Calculated properties

| Crystal | Case | Theory | Remark | Energy of the activated complex relative to the reactant in the gas phase [eV] |
|---|---|---|---|---|
| the reaction Mo((CH3)3CN)2Cl2* → Mo((CH3)3CN)2Cl* + Cl* on Mo(110) precovered with 14.3 Zn per nm² | 1.75 nm² cell | optB88-vdW//rev-vdW-DF2 | the same calculation in rev-vdW-DF2 missed its lab check on clean surfaces' barriers | -1.59 |
| reaction SiH₃CH₃* → SiH₂CH₃* + H* on Si-terminated MnP-type RhSi(011) (axes b < a < c) precovered with 10.1 F per nm² | slab cell with a surface area of 1.58 nm² | optB88-vdW//rev-vdW-DF2 | the same calculation in rev-vdW-DF2 missed its lab check on clean surfaces' barriers; the layer has a lower arrangement that the search missed; the surface itself rearranges; counts from the reactant's rearranged layer; may include a further rebuilding of the surface; the barrier may be too low, as DFT didn't follow the whole path; any barrier to entering the layer is left out | -0.61 |
| reaction AlH3(N(CH3)3)* → AlH3* + N(CH3)3* on Al-terminated RuAl(100) precovered with 2.5 (EtCp) per nm² | slab cell with a surface area of 1.61 nm² | r2SCAN+rVV10//rev-vdW-DF2 | the same calculation in rev-vdW-DF2 missed its lab check on clean surfaces' barriers; the barrier may be too high, as the path starts above the reactants' lowest state; the layer rearranges into a higher form than its reference, and a lower one may exist; the search may have missed a lower arrangement of the layer; any barrier to entering the layer is left out; only an estimate, as no saddle converged | -1.18 |
| H elimination from adsorbed Ir(hfac)(CO)₂, Ir(hfac)(CO)₂* → Ir(CF₃C(O)CC(CF₃)O)(CO)₂* + H*, on Ir(211) at an O precoverage of 7.7 nm⁻² | 1.82 nm² cell, hfac: hexafluoroacetylacetonate | RPBE//rev-vdW-DF2 | the barrier may be far too high, as the path may not begin at the reactant's lowest pose | 4.90 |
| the reaction Si2H6* → SiH3SiH2* + H* on Si-terminated Mo3Si(110) precovered with 17.0 O per nm² | 1.35 nm² cell | r2SCAN+rVV10//rev-vdW-DF2 | the same calculation in rev-vdW-DF2 missed its lab check on clean surfaces' barriers; the layer has a lower arrangement that the search missed; the barrier may be too high, as the path starts above the reactants' lowest state; the surface itself rearranges; counts from the reactant's rearranged layer; the top may be too high, as its layer is in a higher form than the reactant's; the search may have missed a lower arrangement of the layer; may include a further rebuilding of the surface | 4.00 |
| reaction Ru(acac)2(CO)2* → Ru(acac)2(CO)* + CO* on Ru(0001) precovered with 4.4 C2H5 per nm² | 1.59 nm² cell, acac: acetylacetonate | r2SCAN+rVV10//rev-vdW-DF2 | the same calculation in rev-vdW-DF2 missed its lab check on clean surfaces' barriers; the layer rearranges into a higher form than its reference, and a lower one may exist; the search may have missed a lower arrangement of the layer; any barrier to entering the layer is left out | -1.67 |
| the reaction Al(C2H5)3* → Al(C2H5)2* + C2H5* on Al/Sc-terminated Al3Sc(111) precovered with 2.5 acac per nm² | 2.03 nm² cell, acac: acetylacetonate | rev-vdW-DF2 | this method missed its lab check on clean surfaces' barriers; the layer rearranges into a higher form than its reference, and a lower one may exist; any barrier to entering the layer is left out | -0.58 |
| the reaction CH3CH2OH* → CH3CHOH* + H* on Rh(111) precovered with 2.5 Me-amd per nm² | 1.57 nm² cell, Me-amd: N,N'-dimethylacetamidinate | RPBE//rev-vdW-DF2 | any barrier to entering the layer is left out | 1.40 |